Relaxed structures from a DFT study of Mg at the coincidence interface of Rh(111) with β-Si3N4(0001)

They can include metastable forms and reference structures, such as a clean host or a free molecule. Learned potentials proposed many of the starting structures, and made any amorphous part.

A periodic cell (MgN96Rh124Si72), relaxed in r2SCAN with the first 67 atoms held:
293
Lattice="13.4368 0 0 -6.7184 11.6366 0 0 0 22.7301" pbc="T T T"
Rh 10.272 2.327 1.402
Rh 6.217 4.758 1.366
Rh -0.51 6.887 1.366
Rh 3.595 9.337 1.402
Rh -5.709 11.634 1.366
Rh -0.433 11.614 1.402
Rh -0.466 2.345 1.535
Rh 4.921 2.306 1.535
Rh 8.904 4.659 1.485
Rh 2.261 6.991 1.535
Rh -1.768 9.264 1.485
Rh 6.298 9.356 1.485
Rh 11.728 0.051 1.618
Rh 7.529 2.377 1.618
Rh 0.896 9.215 1.618
Rh 3.647 0.031 1.661
Rh 8.957 0.002 1.681
Rh 2.267 2.318 1.717
Rh -1.8 4.586 1.661
Rh 0.871 4.637 1.717
Rh 3.578 4.687 1.717
Rh -3.114 6.835 1.651
Rh 4.869 7.025 1.661
Rh 7.474 7.039 1.651
Rh -4.362 9.404 1.651
N 11.208 1.064 20.898
N 2.041 1.397 20.892
N 6.912 1.42 20.898
N 4.489 4.951 20.892
N 0.186 5.294 20.892
N 8.804 5.269 20.897
N -2.246 8.872 20.897
N 6.876 9.138 20.897
N 2.033 9.158 20.898
Si 5.164 1.6 20.961
Si -1.199 2.488 20.961
Si 9.484 3.67 20.998
Si -1.53 5.523 21.014
Si 5.545 6.323 21.014
Si 2.751 7.554 20.961
Si 5.152 9.348 20.998
Si -1.201 10.26 20.998
Si -4.018 11.432 21.014
N -2.229 3.908 21.07
N 4.496 7.736 21.07
N -2.269 11.634 21.07
N 2.239 3.881 22.198
N 8.957 0.002 22.286
Si 10.708 0.246 22.33
Si 7.87 1.396 22.33
Si 1.521 2.25 22.301
N -0.155 2.424 22.279
N 4.697 2.535 22.279
Si 4.01 4.075 22.301
Si 1.185 5.318 22.301
N 2.175 6.682 22.279
N -4.48 7.76 22.282
Si 1.574 10 22.33
N 9.006 2.753 22.417
Si 8.342 6.039 22.371
N 6.59 6.101 22.415
N -1.86 6.539 22.415
Si -2.683 8.087 22.371
Si 7.775 9.152 22.371
N 4.597 10.22 22.417
N -0.169 10.305 22.417
N -4.733 10.638 22.415
Rh 6.283 1.536 3.69
Rh 11.615 1.554 3.688
Rh 8.924 6.188 3.749
Rh -3.106 8.522 3.746
Rh 2.246 8.561 3.696
Rh 7.606 8.574 3.747
Rh 0.881 1.535 3.759
Rh 3.624 1.558 3.823
Rh 8.952 1.567 3.796
Rh -0.474 3.841 3.827
Rh 4.948 3.882 3.763
Rh 7.6 3.89 3.808
Rh 10.295 3.861 3.805
Rh -1.785 6.196 3.794
Rh 0.877 6.23 3.757
Rh 3.557 6.247 3.821
Rh 6.249 6.205 3.792
Rh -0.455 8.524 3.808
Rh 4.907 8.553 3.792
Rh -4.477 10.883 3.787
Rh -1.774 10.871 3.805
Rh 0.881 10.857 3.796
Rh 3.588 10.862 3.799
Rh 6.278 10.867 3.809
Rh 2.236 3.888 3.878
Rh 8.952 7.763 5.879
Rh 2.221 0.795 5.95
Rh 4.948 0.795 5.987
Rh 7.616 0.793 5.954
Rh 10.301 0.768 5.958
Rh 12.969 0.789 5.976
Rh 0.872 3.108 6.011
Rh 3.587 3.088 6.01
Rh 6.271 3.094 5.984
Rh 8.961 3.119 5.992
Rh 11.636 3.08 5.992
Rh -0.434 5.444 5.954
Rh 2.249 5.449 6.006
Rh 4.919 5.417 5.953
Rh 7.599 5.432 5.964
Rh 10.29 5.438 5.965
Rh -1.788 7.757 5.968
Rh 0.899 7.773 5.982
Rh 3.555 7.778 5.982
Rh 6.266 7.769 5.958
Rh -5.823 10.1 5.963
Rh -3.139 10.086 5.962
Rh -0.471 10.095 5.985
Rh 2.218 10.084 5.959
Rh 4.937 10.085 5.97
Rh 0.866 0.013 8.128
Rh 3.548 0.036 8.094
Rh 6.266 4.635 8.137
Rh -1.757 4.672 8.097
Rh -3.185 7.011 8.128
Rh -0.427 7.011 8.148
Rh 4.905 6.954 8.096
Rh 7.644 7.011 8.123
Rh -4.49 9.271 8.127
Rh 3.555 9.305 8.139
Rh 2.228 11.632 8.144
Rh 6.265 0.052 8.156
Rh 2.224 2.336 8.17
Rh 10.326 2.309 8.16
Rh 7.645 2.377 8.194
Rh 0.893 4.674 8.162
Rh 3.586 4.657 8.173
Rh 8.986 4.675 8.18
Rh -1.833 9.339 8.174
Rh 0.833 9.337 8.207
Rh 6.259 9.275 8.178
Rh 4.936 11.588 8.185
Rh -0.434 2.323 8.259
Rh 4.91 2.354 8.273
Rh 2.229 6.968 8.254
Rh 6.324 6.212 10.177
Rh -1.841 6.264 10.184
Rh -4.521 10.813 10.174
Rh 8.992 1.567 10.335
Rh 10.461 3.849 10.291
Rh 2.223 3.897 10.3
Rh 4.811 8.404 10.282
Rh 3.568 10.843 10.301
Rh -1.859 11.034 10.291
Rh 0.818 10.964 10.337
Rh 11.646 1.415 10.368
Rh 6.369 1.668 10.376
Rh -0.606 8.57 10.438
Mg 2.038 8.64 10.364
Rh 6.25 10.781 10.437
Rh 0.931 1.462 10.512
Rh 3.538 1.719 10.526
Rh -0.323 3.782 10.492
Rh 7.679 3.94 10.48
Rh 4.976 3.956 10.512
Rh 3.43 6.139 10.535
Rh 0.765 6.175 10.468
Rh 8.98 6.205 10.455
Rh 7.606 8.505 10.472
Rh -3.21 8.559 10.478
N 2.088 1.359 12.278
Si 9.318 3.67 12.329
N 4.495 4.996 12.283
N 0.157 5.286 12.289
N 8.624 5.252 12.277
Si -1.563 5.547 12.313
Si 5.61 6.34 12.315
N -2.151 8.706 12.272
N 6.985 9.259 12.291
Si 5.277 9.478 12.32
Si -1.116 10.094 12.323
Si -4.019 11.357 12.313
N 11.238 1.205 12.393
N 6.778 1.321 12.389
Si 5.085 1.537 12.376
Si -1.187 2.571 12.374
N 11.084 3.942 12.38
Si 2.864 7.483 12.427
N 4.619 7.821 12.393
N 2.151 9.028 12.367
N -2.238 11.483 12.385
N 2.246 3.871 13.589
N 2.25 11.605 13.612
Si 10.706 0.228 13.675
Si 7.888 1.356 13.677
Si 1.567 2.271 13.677
Si 3.973 4.083 13.678
Si 1.2 5.263 13.686
Si 8.241 6.153 13.706
N -4.465 7.742 13.656
Si -2.725 7.914 13.704
Si 7.955 9.165 13.714
Si 1.604 9.96 13.672
N 4.746 10.282 13.749
N -0.166 2.5 13.772
N 4.646 2.467 13.77
N 8.882 2.808 13.755
N -2.029 6.336 13.781
N 6.524 6.335 13.783
N 2.279 6.636 13.809
N -0.154 10.128 13.752
N -4.473 10.567 13.783
N 11.203 1.033 15.167
N 2.016 1.409 15.15
N 6.943 1.403 15.168
Si 5.202 1.603 15.187
Si -1.195 2.444 15.186
Si 9.438 3.672 15.175
N 11.195 3.858 15.153
N 4.496 4.9 15.152
N 0.227 5.301 15.157
N 8.731 5.285 15.159
Si -1.525 5.467 15.194
Si 5.516 6.334 15.195
Si 2.737 7.559 15.214
N 4.484 7.76 15.163
N -2.224 8.778 15.156
N 2.031 9.159 15.186
N 6.953 9.179 15.162
Si 5.204 9.373 15.175
Si -1.178 10.195 15.171
Si -3.97 11.443 15.193
N -2.218 11.626 15.152
Si 10.709 0.185 16.598
Si 7.923 1.408 16.601
Si 1.535 2.261 16.594
N -0.216 2.436 16.622
N 4.72 2.46 16.62
N 8.944 2.843 16.627
N 2.245 3.871 16.58
Si 3.995 4.063 16.595
Si 1.203 5.29 16.601
Si 8.254 6.141 16.604
N -2.002 6.334 16.632
N 6.501 6.316 16.634
N 2.232 6.716 16.641
N -4.473 7.751 16.601
Si -2.725 7.942 16.602
Si 7.925 9.17 16.608
Si 1.537 10.022 16.604
N -0.216 10.19 16.625
N 4.724 10.221 16.623
N -4.483 10.602 16.634
N 2.245 11.63 16.594
N 11.215 1.023 18.044
N 2.004 1.404 18.041
N 6.945 1.435 18.046
N 4.502 4.904 18.04
N 0.22 5.315 18.044
N 8.726 5.286 18.049
N -2.221 8.784 18.046
N 6.942 9.192 18.049
Si 5.192 1.604 18.063
Si -1.199 2.457 18.062
Si 9.453 3.683 18.073
N -2.238 3.877 18.086
Si -1.531 5.489 18.086
Si 5.527 6.335 18.085
Si 2.735 7.565 18.073
N 4.485 7.754 18.09
N 2.004 9.168 18.053
Si 5.19 9.364 18.073
Si -1.198 10.216 18.072
Si -3.987 11.438 18.086
N -2.239 11.632 18.086
N 8.959 0 19.51
Si 10.708 0.182 19.48
Si 7.926 1.423 19.482
Si 1.525 2.267 19.475
N -0.224 2.45 19.494
N 4.709 2.457 19.493
N 8.963 2.843 19.525
N 2.241 3.878 19.49
Si 3.994 4.064 19.476
Si 1.202 5.302 19.479
Si 8.26 6.144 19.491
N 6.51 6.316 19.533
N -2.007 6.356 19.532
N 2.236 6.725 19.5
N -4.478 7.757 19.513
Si -2.731 7.958 19.491
Si 7.911 9.169 19.494
Si 1.523 10.031 19.482
N -0.225 10.218 19.524
N 4.701 10.211 19.522
N -4.501 10.598 19.534

A slab (N96Rh124Si72), relaxed in r2SCAN with the first 67 atoms held:
292
Lattice="13.4368 0 0 -6.7184 11.6366 0 0 0 34" pbc="T T F"
N 11.208 1.063 15.329
N 2.041 1.396 15.323
N 6.912 1.42 15.329
N 4.489 4.951 15.323
N 0.187 5.293 15.323
N 8.804 5.268 15.328
N -2.246 8.872 15.328
N 6.877 9.137 15.328
N 2.033 9.158 15.329
Si 5.164 1.599 15.392
Si -1.199 2.487 15.392
Si 9.484 3.669 15.429
Si -1.53 5.523 15.445
Si 5.545 6.323 15.445
Si 2.751 7.554 15.392
Si 5.152 9.348 15.429
Si -1.201 10.26 15.429
Si -4.018 11.432 15.445
N -2.229 3.908 15.501
N 4.497 7.736 15.501
N -2.269 11.634 15.501
N 2.239 3.88 16.629
N 8.957 0.001 16.717
Si 1.521 2.249 16.733
N -0.155 2.424 16.71
N 4.697 2.535 16.71
Si 4.01 4.074 16.733
Si 1.185 5.317 16.733
N 2.175 6.682 16.71
N -4.48 7.759 16.713
Si 10.708 0.245 16.762
Si 7.87 1.396 16.762
N 9.006 2.753 16.848
Si 8.342 6.039 16.802
N 6.59 6.101 16.846
N -1.86 6.539 16.846
Si -2.683 8.087 16.802
Si 7.775 9.152 16.802
Si 1.574 9.999 16.762
N 4.597 10.22 16.848
N -0.169 10.304 16.848
N -4.732 10.638 16.846
Rh 6.217 4.757 18.527
Rh -0.51 6.887 18.527
Rh -5.709 11.633 18.527
Rh 10.272 2.327 18.563
Rh 8.904 4.658 18.646
Rh -1.768 9.263 18.646
Rh 3.595 9.336 18.563
Rh 6.298 9.356 18.646
Rh -0.433 11.614 18.563
Rh -0.466 2.344 18.696
Rh 4.921 2.306 18.696
Rh 2.261 6.99 18.696
Rh 3.647 0.03 18.823
Rh 8.957 0.001 18.842
Rh 11.728 0.05 18.779
Rh 7.529 2.376 18.779
Rh -1.799 4.585 18.823
Rh -3.114 6.835 18.812
Rh 4.869 7.024 18.823
Rh 7.474 7.038 18.812
Rh 0.896 9.214 18.779
Rh -4.362 9.404 18.812
Rh 2.267 2.317 18.878
Rh 0.871 4.637 18.878
Rh 3.578 4.686 18.878
N 4.479 -0.001 6.502
N 11.195 3.881 6.502
N 4.48 7.76 6.502
N 11.188 1.039 6.701
N 2.023 1.425 6.703
N 6.943 1.414 6.701
N 4.473 4.921 6.703
N 0.22 5.294 6.703
N 8.74 5.308 6.708
N -2.248 8.796 6.708
N 2.023 9.186 6.701
N 6.943 9.172 6.708
Si 5.361 1.445 6.944
Si 12.006 2.393 6.944
Si 2.786 7.801 6.944
Si 2.787 0.04 6.952
Si 9.504 3.922 6.951
Si -1.36 5.325 6.952
Si 5.29 6.274 6.952
Si 5.362 9.204 6.951
Si -1.43 10.15 6.951
N 8.957 0.001 8.095
Si 10.698 0.184 8.065
Si 7.929 1.417 8.065
Si 1.528 2.28 8.065
N 2.239 3.88 8.096
Si 3.98 4.064 8.065
Si 1.209 5.296 8.065
Si 8.245 6.16 8.071
N -4.479 7.759 8.103
Si -2.739 7.942 8.071
Si 7.929 9.175 8.071
Si 1.527 10.039 8.065
N 4.666 2.42 8.159
N -0.239 2.508 8.159
N 9.008 2.833 8.167
N -2.054 6.299 8.17
N 6.48 6.388 8.17
N 2.289 6.712 8.159
N 4.666 10.178 8.167
N -0.239 10.265 8.167
N -4.428 10.59 8.17
N 4.479 0.001 9.573
N 11.226 0.994 9.583
N 1.966 1.417 9.584
N 6.963 1.469 9.583
Si 5.214 1.614 9.627
Si -1.211 2.436 9.627
Si 9.432 3.711 9.637
N -2.24 3.88 9.573
N 4.508 4.874 9.585
N 0.243 5.348 9.585
N 8.684 5.297 9.59
Si -1.506 5.494 9.64
Si 5.509 6.316 9.64
Si 2.714 7.59 9.627
N 4.479 7.759 9.573
N -2.211 8.752 9.59
N 1.965 9.177 9.583
N 6.963 9.227 9.59
Si 5.214 9.372 9.637
Si -1.211 10.194 9.637
Si -4.005 11.467 9.64
N 8.957 0.001 11.035
Si 10.702 0.185 11.025
Si 7.925 1.42 11.025
Si 1.527 2.274 11.025
N 2.239 3.88 11.038
Si 3.985 4.066 11.025
Si 1.204 5.299 11.025
Si 8.246 6.154 11.033
N -4.48 7.759 11.044
Si -2.735 7.945 11.033
Si 7.923 9.177 11.033
Si 1.526 10.034 11.025
N -0.227 2.454 11.051
N 4.707 2.458 11.051
N 8.956 2.85 11.064
N -2.012 6.338 11.067
N 6.493 6.332 11.068
N 2.237 6.729 11.051
N -0.227 10.212 11.064
N 4.706 10.215 11.064
N -4.483 10.606 11.067
N 4.475 -0.001 12.518
N 11.214 1.024 12.472
N 1.995 1.408 12.473
N 6.943 1.444 12.472
Si 5.189 1.607 12.495
Si -1.205 2.461 12.495
Si 9.451 3.693 12.513
N -2.24 3.884 12.518
N 4.501 4.904 12.473
N 0.22 5.327 12.473
N 8.72 5.291 12.48
Si -1.53 5.494 12.521
Si 5.521 6.337 12.521
Si 2.732 7.572 12.495
N 4.481 7.757 12.518
N -2.224 8.787 12.48
N 1.996 9.172 12.472
N 6.939 9.199 12.48
Si 5.189 9.364 12.513
Si -1.205 10.22 12.513
Si -3.993 11.446 12.521
N 8.957 0.001 13.941
Si 10.706 0.185 13.911
Si 7.924 1.424 13.911
Si 1.523 2.269 13.908
N -0.227 2.453 13.924
N 4.707 2.458 13.924
N 2.239 3.88 13.927
Si 3.992 4.066 13.908
Si 1.202 5.305 13.908
Si 8.258 6.146 13.924
N 2.236 6.729 13.924
N -4.48 7.759 13.948
Si -2.733 7.96 13.923
Si 7.91 9.171 13.923
Si 1.524 10.032 13.911
N 8.962 2.843 13.956
N 6.508 6.319 13.964
N -2.009 6.358 13.964
N -0.225 10.221 13.956
N 4.698 10.213 13.956
N -4.502 10.599 13.964
Rh 11.616 1.547 20.843
Rh 2.249 8.557 20.85
Rh 0.889 1.528 20.93
Rh 6.286 1.527 20.855
Rh 4.946 3.881 20.922
Rh 0.878 6.218 20.921
Rh 8.921 6.184 20.909
Rh -3.102 8.507 20.916
Rh 4.917 8.555 20.948
Rh 7.62 8.572 20.911
Rh 3.63 1.535 20.983
Rh 8.954 1.558 20.954
Rh -0.481 3.837 20.974
Rh 2.24 3.872 21.034
Rh 7.599 3.893 20.959
Rh 10.285 3.853 20.95
Rh -1.785 6.183 20.957
Rh 3.565 6.25 20.979
Rh 6.249 6.204 20.963
Rh -0.453 8.51 20.965
Rh 0.887 10.849 20.957
Rh -4.462 10.878 20.965
Rh -1.771 10.858 20.954
Rh 3.594 10.858 20.959
Rh 6.294 10.863 20.965
Rh -0.441 0.773 23.131
Rh 7.615 0.776 23.126
Rh 10.303 0.767 23.123
Rh 6.266 3.102 23.132
Rh 8.944 3.104 23.14
Rh 11.639 3.083 23.138
Rh -0.449 5.42 23.144
Rh 4.92 5.425 23.147
Rh 7.594 5.436 23.148
Rh 10.289 5.421 23.126
Rh -1.791 7.736 23.149
Rh 0.888 7.75 23.131
Rh 3.574 7.768 23.139
Rh 6.27 7.772 23.125
Rh 8.959 7.754 23.09
Rh -3.122 10.092 23.147
Rh -0.462 10.076 23.149
Rh 2.23 10.08 23.127
Rh 4.942 10.087 23.143
Rh 2.259 0.764 23.168
Rh 4.924 0.76 23.165
Rh 0.888 3.098 23.166
Rh 3.586 3.073 23.173
Rh 2.246 5.431 23.164
Rh -5.791 10.1 23.156
Rh 0.93 0.004 25.31
Rh 11.637 0 25.32
Rh -0.461 2.319 25.298
Rh 2.258 2.284 25.329
Rh 4.919 2.277 25.306
Rh 7.612 2.317 25.306
Rh 10.294 2.321 25.297
Rh -1.801 4.645 25.315
Rh 3.58 4.643 25.337
Rh 6.269 4.647 25.318
Rh 8.956 4.649 25.311
Rh 0.892 4.651 25.333
Rh -3.145 6.974 25.283
Rh -0.441 6.976 25.318
Rh 2.243 6.988 25.308
Rh 4.924 6.985 25.322
Rh 7.612 6.986 25.292
Rh -4.45 9.334 25.292
Rh -1.81 9.334 25.31
Rh 0.897 9.309 25.325
Rh 3.585 9.31 25.302
Rh 6.278 9.311 25.32
Rh -0.478 11.632 25.297
Rh 2.243 11.63 25.307
Rh 0.902 1.545 27.448
Rh 3.588 1.501 27.382
Rh 6.266 1.543 27.446
Rh -3.137 8.54 27.432
Rh -4.441 10.884 27.357
Rh -1.836 10.882 27.365
Rh 8.95 1.547 27.462
Rh 11.645 1.553 27.463
Rh -0.454 3.873 27.472
Rh 2.238 3.873 27.482
Rh 4.926 3.871 27.465
Rh 7.611 3.875 27.469
Rh 10.299 3.879 27.468
Rh -1.792 6.21 27.451
Rh 0.898 6.206 27.471
Rh 3.585 6.202 27.475
Rh 6.271 6.204 27.457
Rh 8.957 6.21 27.451
Rh -0.452 8.534 27.467
Rh 2.236 8.537 27.467
Rh 4.934 8.536 27.471
Rh 7.621 8.532 27.452
Rh 0.898 10.86 27.459
Rh 3.582 10.862 27.469
Rh 6.275 10.862 27.464

A slab (MgN96Rh125Si72), relaxed in r2SCAN with the first 67 atoms held:
294
Lattice="13.4368 0 0 -6.7184 11.6366 0 0 0 34" pbc="T T F"
N 11.208 1.063 15.329
N 2.041 1.396 15.323
N 6.912 1.42 15.329
N 4.489 4.951 15.323
N 0.187 5.293 15.323
N 8.804 5.268 15.328
N -2.246 8.872 15.328
N 6.876 9.137 15.328
N 2.033 9.157 15.329
Si 5.164 1.599 15.392
Si -1.199 2.487 15.392
Si 9.484 3.669 15.429
Si -1.53 5.523 15.445
Si 5.546 6.323 15.445
Si 2.751 7.554 15.392
Si 5.152 9.348 15.429
Si -1.201 10.26 15.429
Si -4.018 11.432 15.445
N -2.229 3.907 15.501
N 4.496 7.736 15.501
N -2.269 11.634 15.501
N 2.239 3.88 16.629
N 8.957 0.001 16.717
Si 1.521 2.249 16.732
N -0.155 2.424 16.71
N 4.697 2.535 16.71
Si 4.01 4.074 16.732
Si 1.185 5.317 16.732
N 2.175 6.682 16.71
N -4.48 7.759 16.713
Si 10.708 0.245 16.761
Si 7.87 1.396 16.761
N 9.006 2.753 16.848
Si 8.342 6.039 16.802
N 6.59 6.101 16.846
N -1.86 6.539 16.846
Si -2.683 8.087 16.802
Si 7.775 9.151 16.802
Si 1.574 9.999 16.761
N 4.597 10.22 16.848
N -0.169 10.304 16.848
N -4.733 10.638 16.846
Rh 6.217 4.757 18.527
Rh -0.51 6.887 18.527
Rh -5.709 11.633 18.527
Rh 10.272 2.327 18.563
Rh 8.904 4.658 18.646
Rh -1.767 9.263 18.646
Rh 3.595 9.336 18.563
Rh 6.298 9.356 18.646
Rh -0.433 11.614 18.563
Rh -0.466 2.344 18.696
Rh 4.921 2.306 18.696
Rh 2.261 6.99 18.696
Rh 3.647 0.03 18.823
Rh 8.957 0.001 18.842
Rh 11.728 0.05 18.779
Rh 7.529 2.376 18.779
Rh -1.799 4.586 18.823
Rh -3.114 6.835 18.813
Rh 4.869 7.025 18.823
Rh 7.474 7.038 18.813
Rh 0.896 9.214 18.779
Rh -4.362 9.404 18.813
Rh 2.267 2.317 18.878
Rh 0.871 4.637 18.878
Rh 3.578 4.686 18.878
N 4.547 0.016 6.501
Mg 0.023 0.101 6.548
Si -1.15 2.398 6.546
N 11.16 3.876 6.511
N 4.522 7.748 6.512
N 7.004 1.444 6.674
N 4.504 4.89 6.683
N 0.197 5.315 6.706
N 8.663 5.274 6.702
N -2.271 8.838 6.7
N 2.075 9.181 6.699
N 11.523 0.857 6.755
N 1.852 1.194 6.76
N 6.886 9.583 6.751
Si 5.431 1.466 6.938
Si -1.39 5.286 6.947
Si -1.375 10.143 6.94
Si 9.516 3.936 6.966
Si 5.308 6.243 6.955
Si 2.802 7.778 6.953
Si 5.306 9.206 7.02
Si 2.919 0.003 7.058
N 2.253 3.848 8.037
Si 1.194 5.271 8.049
N 8.925 7.774 8.035
N 8.985 0.011 8.061
Si 10.725 0.199 8.088
Si 7.961 1.43 8.064
Si 1.5 2.271 8.09
N 4.657 2.392 8.134
N -0.22 2.495 8.146
Si 3.989 4.052 8.054
Si 8.241 6.147 8.065
Si -2.746 7.944 8.055
Si 7.931 9.2 8.104
Si 1.567 10.04 8.065
N 9.045 2.818 8.168
N -2.071 6.307 8.153
N 6.478 6.445 8.165
N 2.306 6.685 8.153
N 4.606 10.144 8.232
N -0.204 10.255 8.16
N -4.371 10.55 8.226
N 11.226 1.006 9.584
N 1.987 1.405 9.588
N 6.972 1.47 9.566
Si 5.226 1.606 9.626
Si -1.197 2.45 9.57
Si 9.457 3.709 9.636
N -2.229 3.896 9.565
N 4.52 4.861 9.565
N 0.25 5.347 9.572
N 8.682 5.297 9.579
Si -1.504 5.501 9.63
Si 5.505 6.315 9.648
Si 2.705 7.577 9.632
N 4.471 7.746 9.582
N -2.213 8.747 9.573
N 1.972 9.172 9.579
N 6.95 9.231 9.589
Si -1.197 10.176 9.632
N -2.226 11.628 9.557
Si 5.189 9.356 9.686
Si -3.982 11.461 9.691
N 8.958 0.001 11.013
Si 10.703 0.199 11.031
Si 7.93 1.424 11.024
Si 1.518 2.273 11.03
N -0.23 2.451 11.03
N 4.712 2.452 11.036
N 2.242 3.876 11.009
Si 3.987 4.061 11.022
Si 1.201 5.293 11.024
Si 8.249 6.148 11.031
N 2.234 6.723 11.049
N -4.479 7.756 11.014
Si -2.729 7.942 11.03
Si 7.923 9.168 11.048
Si 1.531 10.033 11.028
N 8.96 2.852 11.056
N -2.004 6.343 11.058
N 6.495 6.333 11.061
N -0.225 10.204 11.055
N 4.702 10.22 11.085
N -4.484 10.597 11.087
N 11.212 1.029 12.471
N 1.994 1.408 12.471
N 6.945 1.444 12.463
Si 5.192 1.607 12.495
Si -1.2 2.464 12.484
Si 9.455 3.692 12.514
N -2.239 3.886 12.505
N 4.503 4.901 12.461
N 0.222 5.324 12.466
N 8.721 5.291 12.473
Si -1.528 5.493 12.518
Si 5.522 6.334 12.524
Si 2.731 7.569 12.499
N 4.482 7.755 12.509
N -2.225 8.787 12.471
N 1.998 9.171 12.468
N 6.937 9.192 12.481
Si 5.187 9.363 12.532
Si -1.206 10.217 12.513
Si -3.994 11.448 12.54
N -2.244 11.635 12.501
N 8.956 0.001 13.925
Si 10.705 0.19 13.917
Si 7.923 1.424 13.915
Si 1.521 2.271 13.915
N -0.228 2.454 13.915
N 4.708 2.458 13.915
N 8.961 2.844 13.949
N 2.24 3.88 13.908
Si 3.991 4.067 13.912
Si 1.2 5.302 13.912
Si 8.261 6.144 13.928
N 2.235 6.727 13.919
N -4.478 7.758 13.93
Si -2.731 7.96 13.928
Si 7.911 9.166 13.934
Si 1.525 10.031 13.916
N -0.225 10.22 13.947
N 6.51 6.318 13.957
N -2.006 6.359 13.955
N 4.696 10.216 13.957
N -4.503 10.597 13.964
Rh 6.285 1.526 20.849
Rh 11.618 1.545 20.849
Rh 2.25 8.556 20.849
Rh 0.89 1.524 20.922
Rh 4.948 3.885 20.922
Rh 0.877 6.218 20.921
Rh 8.922 6.186 20.915
Rh -3.104 8.508 20.914
Rh 4.916 8.554 20.949
Rh 7.617 8.569 20.913
Rh 3.63 1.54 20.98
Rh 8.952 1.555 20.959
Rh -0.479 3.837 20.98
Rh 2.239 3.872 21.031
Rh 7.598 3.89 20.963
Rh 10.286 3.853 20.952
Rh -1.786 6.184 20.963
Rh 3.565 6.249 20.98
Rh 6.25 6.205 20.964
Rh -0.453 8.508 20.964
Rh 0.889 10.849 20.958
Rh -4.467 10.873 20.964
Rh -1.767 10.855 20.953
Rh 3.593 10.857 20.961
Rh 6.292 10.863 20.966
Rh -0.441 0.772 23.133
Rh 2.244 0.773 23.149
Rh 4.942 0.772 23.14
Rh 7.616 0.775 23.13
Rh 10.303 0.767 23.129
Rh 6.266 3.104 23.133
Rh 8.947 3.105 23.143
Rh 11.637 3.082 23.143
Rh -0.449 5.42 23.149
Rh 4.921 5.428 23.149
Rh 10.289 5.416 23.131
Rh 0.89 7.746 23.134
Rh 3.573 7.767 23.14
Rh 6.268 7.768 23.13
Rh 8.957 7.752 23.093
Rh -3.122 10.074 23.132
Rh -0.45 10.067 23.144
Rh 2.234 10.079 23.13
Rh 4.938 10.086 23.145
Rh 0.886 3.099 23.166
Rh 3.585 3.09 23.166
Rh 2.244 5.433 23.165
Rh 7.595 5.434 23.152
Rh -1.791 7.733 23.152
Rh -5.806 10.091 23.155
Rh -0.458 2.318 25.312
Rh 2.241 2.321 25.338
Rh 4.934 2.316 25.312
Rh 7.611 2.317 25.324
Rh 10.294 2.318 25.304
Rh -1.798 4.643 25.324
Rh 0.894 4.646 25.338
Rh 3.58 4.65 25.336
Rh 6.268 4.643 25.323
Rh 8.953 4.648 25.319
Rh -3.144 6.972 25.299
Rh -0.443 6.977 25.324
Rh 2.241 6.987 25.311
Rh 4.925 6.983 25.324
Rh 7.614 6.986 25.298
Rh -4.472 9.298 25.3
Rh -1.789 9.3 25.32
Rh 0.9 9.304 25.324
Rh 3.584 9.31 25.304
Rh 6.272 9.305 25.32
Rh -5.828 11.635 25.324
Rh -3.129 11.627 25.325
Rh -0.444 11.628 25.304
Rh 2.239 11.63 25.313
Rh 4.924 11.635 25.324
Rh 0.894 1.548 27.476
Rh 3.587 1.544 27.479
Rh 6.271 1.544 27.471
Rh 8.955 1.545 27.471
Rh 11.64 1.551 27.471
Rh -0.455 3.874 27.481
Rh 2.239 3.876 27.492
Rh 4.926 3.875 27.475
Rh 7.612 3.878 27.478
Rh 10.298 3.877 27.475
Rh -1.791 6.205 27.461
Rh 0.896 6.205 27.474
Rh 3.584 6.209 27.479
Rh 6.272 6.202 27.46
Rh 8.956 6.206 27.46
Rh -3.139 8.528 27.462
Rh -0.449 8.528 27.479
Rh 2.243 8.533 27.471
Rh 4.927 8.532 27.476
Rh 7.617 8.529 27.463
Rh -4.483 10.858 27.462
Rh -1.791 10.856 27.476
Rh 0.899 10.858 27.471
Rh 3.581 10.862 27.472
Rh 6.271 10.859 27.478
